Task: estimate the r2SCAN+D3(BJ) result for Li2Mg2InGaO6 [C2] (remark: doubtful: it includes the strain energy of another functional's geometry).
Answer: mixing energy relative to LiMgInO₃ and LiMgGaO₃ in the Imm2 structure 10.34 meV per atom